Calculated properties

crystal & symmetry & case & method & result \\
\hline
Cu & Fm-3m & solute Pt on the (111) surface, unreconstructed, with the B step (close-packed, with a triangular microfacet), on the vicinal (332) surface with terraces 11.7 Å wide, one Pt per 7.6 Å of step, with Pt in place of a step-edge Cu atom & DFT (PBEsol) & vertical position with respect to the bulk-terminated step edge (positive upward) -0.07 Å; lateral distance from the unrelaxed step edge (positive towards the lower terrace) -0.06 Å; minimum Pt-Cu distance 2.50 Å \\
elemental ruthenium & No. 194 & Mn solute atom at the (0001) surface, unreconstructed, with the A step (close-packed, with a square microfacet), on the vicinal (01-19) surface with terraces 10.5 Å wide on average, between A and B steps in turn, one Mn per 8.1 Å of step, with Mn in place of a step-edge Ru atom & DFT (PBEsol) & vertical position with respect to the bulk-terminated step edge (positive upward) -0.11 Å; lateral distance from the unrelaxed step edge (positive towards the lower terrace) -0.06 Å; minimum Mn-Ru distance 2.53 Å \\